According to SCAN, KAuH₃ (I4/mmm) (remark: doubtful: it includes the strain energy of another functional's geometry) has a formation energy of -0.28 eV per atom. At the r²SCAN+D4 level, C₁₀H₂I₂O₂S₂ (P2₁/c) (P = 1.5 GPa) shows a harmonic mean of the directional hole effective masses of 1.275 m0. According to r²SCAN, Ag2SnSe3 (Cmc21) has a calculated lowest direct bandgap of 0.176 eV. According to PBEsol, Mg₃Hg₄Se₂Te₅ (R3m) (uniaxially strained by +1.6% along [0001]) has a calculated bandgap energy of 0.00 eV. At the LDA level, Rb₃RhH₆ (Fm3̄m) (P = 3 GPa) shows a calculated bandgap energy of 3.04 eV. At the PBEsol level, Ga2AlPSe3 (Cm) (on the lattice of Ga2AlAsSe3) shows an effective mass of electrons of 0.12 m0. According to HSE06, Zr₃AlN (Cmcm) (uniaxially strained by +2% along [010]) has a density of states within about 0.2 eV of the Fermi energy of 0.396 states/eV per atom. According to r²SCAN, HfAlIr₂ (Fm3̄m) (remark: doubtful: the cell is unstable against strain in DFT) has a C11 of 84.83 GPa, a C12 of 306.4 GPa and a C44 of 90.49 GPa.